DFT results

| formula | system | method | remark | result |
|---|---|---|---|---|
| the aqueous cleavage of the B-F bond of [B(OH)3-F]⁻ by acid hydrolysis with H3O⁺ | 3 further explicit waters, etchant at 1 mol/L, dissociative path | r²SCAN-D4/SMD//B3LYP-D4 | this method missed its lab check | relative Gibbs energy of the pre-reactive complex (25 °C, separated reactants as zero) -20.7 kJ mol⁻¹; Gibbs energy of the first transition state relative to the separated reactants (B-F breaks and H transfer, 25 °C) 16.9 kJ/mol; ΔG(intermediate) vs. separated reactants (bond broken, site left vacant, 25 °C) -20.2 kJ mol⁻¹; Gibbs energy change from the separated reactants to transition state 2 (formation of the B–O bond accompanied by hydrogen transfer) at 25 °C 13.6 kJ mol⁻¹; product-complex free energy at 25 °C, referenced to the free reactants 3.6 kJ mol⁻¹ |
| Si–O bond cleavage in Si(OH)<sub>3</sub>-OH by HF with H<sub>3</sub>O⁺ in aqueous solution | 3 further explicit waters, etchant at 1 mol/L, its parts already together, associative path | PBE0-D3(BJ)/SMD//B3LYP-D4 | this method missed its lab check | relative Gibbs energy of the pre-reactive complex (25 °C, separated reactants as zero) 19.4 kJ mol⁻¹; Gibbs energy change at 25 °C on going from the separated reactants to transition state 1 (Si-F formation accompanied by 3 H transfers) 61.9 kJ mol⁻¹; free energy ΔG of the reaction intermediate referenced to infinitely separated reactants (adduct, 25 °C) 20.0 kJ mol⁻¹; Gibbs free energy of TS2 (Si–O bond cleavage) relative to the separated reactants at 25 °C 29.1 kJ mol⁻¹; product-complex free energy at 25 °C, referenced to the free reactants -5.3 kJ mol⁻¹ |
| the aqueous cleavage of the Si-O bond of Si(OH)3-OSiH3 (a cluster model of SiO2) by F⁻ | 2 further explicit waters, etchant at 1 mol/L, associative path | LC-ωPBE-D3(BJ)/SMD//B3LYP-D4 | this method missed its lab check | relative Gibbs energy of the pre-reactive complex (25 °C, separated reactants as zero) 1.7 kJ mol⁻¹; ΔG<sub>TS1</sub> relative to the sum of the isolated reactants (Si–F bond making, T = 25 °C) 31.7 kJ mol⁻¹; free energy ΔG of the reaction intermediate referenced to infinitely separated reactants (adduct, 25 °C) 16.4 kJ mol⁻¹; Gibbs free energy of TS2 (Si–O bond cleavage) relative to the separated reactants at 25 °C 51.3 kJ mol⁻¹; product-complex free energy at 25 °C, referenced to the free reactants 23.7 kJ mol⁻¹ |
| reaction of the HF<sub>2</sub>⁻ anion with Si(OH)<sub>3</sub>–OSiF<sub>3</sub> (model compound for SiO<sub>2</sub>) that cleaves the Si–O linkage in water | 3 further explicit waters, etchant at 1 mol/L, associative path | PBE0-D3(BJ)/SMD//B3LYP-D4 | this method missed its lab check | relative Gibbs energy of the pre-reactive complex (25 °C, separated reactants as zero) -2.1 kJ mol⁻¹; ΔG<sub>TS1</sub> relative to the sum of the isolated reactants (Si–F bond making, T = 25 °C) 31.3 kJ mol⁻¹; free energy ΔG of the reaction intermediate referenced to infinitely separated reactants (adduct, 25 °C) 8.3 kJ mol⁻¹; Gibbs energy of the Si–O cleavage/H-transfer transition state TS2 at 25 °C relative to the reactants at infinite separation 31.3 kJ mol⁻¹; product-complex free energy at 25 °C, referenced to the free reactants -1.8 kJ mol⁻¹ |
| peracetic acid (PAA) oxidation of the Si–Si bond of the Si model cluster SiH<sub>2</sub>(OH)–SiH(SiH<sub>3</sub>)<sub>2</sub> in aqueous solution | 3 further explicit waters, etchant at 1 mol/L, multistep oxidation | r²SCAN-D4/SMD//B3LYP-D4 | this method missed its lab check | relative Gibbs energy of the pre-reactive complex (25 °C, separated reactants as zero) 19.2 kJ mol⁻¹; Gibbs free energy of the first intermediate (adduct) relative to the separated reactants at 25 °C 51.3 kJ mol⁻¹; free energy of intermediate 2 (an adduct) with respect to the isolated reactants at 25 °C 33.4 kJ mol⁻¹; Gibbs energy of the third transition state relative to the separated reactants (Si-O forms, Si-Si breaks, O-O breaks and 2 H transfers, 25 °C) 41.7 kJ/mol; product-complex free energy at 25 °C, referenced to the free reactants -481.8 kJ mol⁻¹ |
| the aqueous cleavage of the Si-Si bond of SiH2(OH)-SiH2BH3⁻ (a cluster model of boron-doped silicon) by F⁻ | 3 further explicit waters, etchant at 1 mol/L, associative path | ωB97M-V/SMD//B3LYP-D4 | this method missed its lab check; continuum solvation is poor at so high a charge | relative Gibbs energy of the pre-reactive complex (25 °C, separated reactants as zero) 30.5 kJ mol⁻¹; ΔG<sub>TS1</sub> relative to the sum of the isolated reactants (Si–F bond making, T = 25 °C) 69.7 kJ mol⁻¹; free energy ΔG of the reaction intermediate referenced to infinitely separated reactants (adduct, 25 °C) 53.5 kJ mol⁻¹; ΔG(25 °C) for separated reactants → TS2 (2 H transfers accompanying Si–Si cleavage) 126.2 kJ mol⁻¹; product-complex free energy at 25 °C, referenced to the free reactants -66.7 kJ mol⁻¹ |
| aqueous cleavage of the Si-O bond of Si(CH3)3-OSi(OH)3 (a cluster model of a silylated oxide or low-k film) by OH⁻ with N(CH3)4⁺ | 3 further explicit waters, etchant at 1 mol/L, its parts already together, associative path | PBE0-D3(BJ)/SMD//B3LYP-D4 | this method missed its lab check | relative Gibbs energy of the pre-reactive complex (25 °C, separated reactants as zero) -20.2 kJ mol⁻¹; ΔG<sub>TS1</sub> relative to the sum of the isolated reactants (Si–O bond making, T = 25 °C) 71.8 kJ mol⁻¹; free energy ΔG of the reaction intermediate referenced to infinitely separated reactants (adduct, 25 °C) 59.2 kJ mol⁻¹; Gibbs free energy of TS2 (Si–O bond cleavage) relative to the separated reactants at 25 °C 60.3 kJ mol⁻¹; product-complex free energy at 25 °C, referenced to the free reactants -9.4 kJ mol⁻¹ |
| aqueous oxidation of the Si-H bond of SiH-H on an edge of a ten-atom cage cut from silicon and capped with H, as on a (100) face (a cluster model of silicon) by H2O2 | 3 further explicit waters, etchant at 1 mol/L, multistep oxidation | ωB97M-V/C-PCM//B3LYP-D4 | this method missed its lab check | relative Gibbs energy of the pre-reactive complex (25 °C, separated reactants as zero) 38.8 kJ mol⁻¹; free energy ΔG of the reaction intermediate referenced to infinitely separated reactants (adduct, 25 °C) 111.2 kJ mol⁻¹; G(TS2) − G(separated reactants) at 25 °C (TS2: H–O formation, Si–H and O–O cleavage) 142.9 kJ mol⁻¹; product-complex free energy at 25 °C, referenced to the free reactants -385.6 kJ mol⁻¹ |
| aqueous-phase Si–N bond breaking by H<sub>3</sub>PO<sub>4</sub> in silicon nitride modeled by the Si(NH<sub>2</sub>)F<sub>2</sub>-N(SiH<sub>3</sub>)<sub>2</sub> cluster | 3 further explicit waters, etchant at 1 mol/L, associative path | PBE0-D3(BJ)/SMD//B3LYP-D4 | this method missed its lab check | relative Gibbs energy of the pre-reactive complex (25 °C, separated reactants as zero) 26.3 kJ mol⁻¹; ΔG‡(TS1) vs. separated reactants (Si–O formation + H transfer, 25 °C) 37.6 kJ mol⁻¹; Gibbs free energy of the first intermediate (adduct) relative to the separated reactants at 25 °C 23.0 kJ mol⁻¹; free energy of intermediate 2 (an adduct) with respect to the isolated reactants at 25 °C -18.5 kJ mol⁻¹; Gibbs free energy of TS3 (Si-O bond formation) relative to the separated reactants at 25 °C -8.9 kJ mol⁻¹; free energy of adduct intermediate IM3 with respect to the isolated reactants at 25 °C -21.1 kJ mol⁻¹ |
| cleavage of the Si–Si bond in the Si cluster model Si(OH)<sub>3</sub>-SiH<sub>3</sub> by aqueous F⁻ | 3 further explicit waters, etchant at 1 mol/L, associative path | DLPNO-CCSD(T)/CBS//B3LYP-D4 plus ωB97M-V/SMD solvation | this method missed its lab check | relative Gibbs energy of the pre-reactive complex (25 °C, separated reactants as zero) 16.8 kJ mol⁻¹; ΔG<sub>TS1</sub> relative to the sum of the isolated reactants (Si–F bond making, T = 25 °C) 47.0 kJ mol⁻¹; Gibbs free energy of the first intermediate (adduct) relative to the separated reactants at 25 °C 30.5 kJ mol⁻¹; G<sub>rel</sub> of the second TS (Si–Si bond rupture, 25 °C, zero at the isolated reactants) 55.3 kJ mol⁻¹; Gibbs free energy of the second intermediate (bond cleaved, new group on the central atom) relative to the separated reactants at 25 °C 23.2 kJ mol⁻¹; Gibbs free energy of TS3 (H transfer) relative to the separated reactants at 25 °C 27.4 kJ mol⁻¹ |
| NH<sub>3</sub>-promoted Si–O hydrolysis in water of Si(OSiH<sub>3</sub>)<sub>2</sub>(CH<sub>3</sub>)-OSiH<sub>3</sub> (a cluster model of low-k organosilicate glass) | 3 further explicit waters, etchant at 1 mol/L, associative path | ωB97M-V/C-PCM//B3LYP-D4 | this method missed its lab check | relative Gibbs energy of the pre-reactive complex (25 °C, separated reactants as zero) 44.2 kJ mol⁻¹; ΔG‡(TS1) vs. separated reactants (Si–O formation + H transfer, 25 °C) 72.2 kJ mol⁻¹; free energy ΔG of the reaction intermediate referenced to infinitely separated reactants (adduct, 25 °C) 59.8 kJ mol⁻¹; Gibbs free energy of TS2 (Si–O bond cleavage) relative to the separated reactants at 25 °C 80.5 kJ mol⁻¹; product-complex free energy at 25 °C, referenced to the free reactants 33.6 kJ mol⁻¹ |
| the aqueous cleavage of the Ge-Ge bond of GeH(SiH3)2-GeH3 (a cluster model of SiGe) by HF2⁻ | 3 further explicit waters, etchant at 1 mol/L, direct path with no adduct | ωB97M-V/C-PCM//B3LYP-D4 | this method missed its lab check | relative Gibbs energy of the pre-reactive complex (25 °C, separated reactants as zero) 40.7 kJ mol⁻¹; G(TS1) − G(separated reactants) for Ge-F formation and Ge-Ge cleavage at 25 °C 163.5 kJ mol⁻¹; G(intermediate) − G(separated reactants) at 25 °C (bond broken, new group on the center) 145.9 kJ mol⁻¹; product-complex free energy at 25 °C, referenced to the free reactants 48.9 kJ mol⁻¹ |
| Si-C bond breaking by OH⁻ in the water-solvated Si(OH)F<sub>2</sub>-CH<sub>3</sub> cluster model of a low-permittivity organosilicate | 3 further explicit waters, etchant at 1 mol/L, associative path | DLPNO-CCSD(T)/CBS//B3LYP-D4 plus ωB97M-V/SMD solvation | this method missed its lab check | relative Gibbs energy of the pre-reactive complex (25 °C, separated reactants as zero) -25.0 kJ mol⁻¹; Gibbs energy change at 25 °C on going from the separated reactants to transition state 1 (Si-O formation accompanied by 2 H transfers) 42.0 kJ mol⁻¹; free energy ΔG of the reaction intermediate referenced to infinitely separated reactants (adduct, 25 °C) -28.3 kJ mol⁻¹; Gibbs free energy of TS2 (Si–C bond cleavage with 2 H transfers) relative to the separated reactants at 25 °C 127.2 kJ mol⁻¹; product-complex free energy at 25 °C, referenced to the free reactants -135.7 kJ mol⁻¹ |
| Si-Si bond cleavage in SiH<sub>2</sub>(OH)-SiH<sub>2</sub>SiH<sub>3</sub> (a cluster model of silicon) by HF<sub>2</sub>⁻ in aqueous solution | 3 further explicit waters, etchant at 1 mol/L, associative path | PBE0-D3(BJ)/SMD//B3LYP-D4 | this method missed its lab check | relative Gibbs energy of the pre-reactive complex (25 °C, separated reactants as zero) 17.8 kJ mol⁻¹; ΔG<sub>TS1</sub> relative to the sum of the isolated reactants (Si–F bond making, T = 25 °C) 53.6 kJ mol⁻¹; Gibbs free energy of the first intermediate (adduct) relative to the separated reactants at 25 °C 35.0 kJ mol⁻¹; G<sub>rel</sub> of the second TS (Si–Si bond rupture, 25 °C, zero at the isolated reactants) 57.9 kJ mol⁻¹; Gibbs free energy of the second intermediate (bond cleaved, new group on the central atom) relative to the separated reactants at 25 °C 44.0 kJ mol⁻¹; free energy of the third transition state (2 hydrogen transfers) relative to the isolated reactants at 25 °C 47.7 kJ mol⁻¹ |
| reaction of the OH⁻ anion with Ga(OH)<sub>2</sub>(H<sub>2</sub>O)–AsH<sub>2</sub> (model compound for GaAs) that cleaves the Ga–As linkage in water | 2 further explicit waters, etchant at 1 mol/L, hydrolysis | ωB97M-V/SMD//B3LYP-D4 | this method missed its lab check; includes the metal's uptake of water; the metal may hold too few waters | relative Gibbs energy of the pre-reactive complex (25 °C, separated reactants as zero) -56.6 kJ mol⁻¹; TS1 Gibbs energy minus the sum of the isolated reactant Gibbs energies (Ga-O formation, Ga-As scission, T = 25 °C) 32.0 kJ mol⁻¹; Gibbs energy of the intermediate relative to the separated reactants (with the bond broken and no new group other than water on the metal, 25 °C) 15.9 kJ/mol; G(TS2) − G(separated reactants) for H transfer at 25 °C 17.9 kJ mol⁻¹; product-complex free energy at 25 °C, referenced to the free reactants -55.4 kJ mol⁻¹ |
| HF-mediated Si–N bond breaking with H<sub>3</sub>O⁺ participation in the Si(NHSiH<sub>3</sub>)(NH<sub>2</sub>)<sub>2</sub>-NHSiH<sub>3</sub> cluster model of SiN_x in aqueous media | 3 further explicit waters, etchant at 1 mol/L, its parts already together, associative path | r²SCAN-D4/SMD//B3LYP-D4 | this method missed its lab check | relative Gibbs energy of the pre-reactive complex (25 °C, separated reactants as zero) -30.6 kJ mol⁻¹; ΔG<sub>TS1</sub> relative to the sum of the isolated reactants (Si–F bond making, T = 25 °C) -15.2 kJ mol⁻¹; Gibbs free energy of the first intermediate (adduct) relative to the separated reactants at 25 °C -104.4 kJ mol⁻¹; relative free energy of TS2 at 25 °C (Si-O bond formation, separated reactants taken as zero) -54.9 kJ mol⁻¹; free energy of intermediate 2 (an adduct) with respect to the isolated reactants at 25 °C -85.5 kJ mol⁻¹; free energy of adduct intermediate IM3 with respect to the isolated reactants at 25 °C -66.3 kJ mol⁻¹ |